1. gas-phase ion-pair formation e⁻ + Rh(Me-amd) → Rh⁺ + Me-amd⁻ + e⁻, Me-amd: N,N'-dimethylacetamidinato: r2SCAN-D4//ωB97X-D3(BJ) (remark: not checked against measurements; a ground state's spin is unsure; an atom's spin-orbit lowering may be too small) thermochemical threshold at 0 K 8.95 eV
2. the gas-phase oxidative addition Rh(CH2CHCH2)(CO)2 + HCl → RhH(CH2CHCH2)Cl(CO)2: PW6B95-D3(BJ)//ωB97X-D3(BJ) (remark: the same calculation in ωB97M-V missed its lab check on transition metals' reaction enthalpies; the path may end in a higher isomer of the product) enthalpy of reaction at 298 K -14.7 kJ mol⁻¹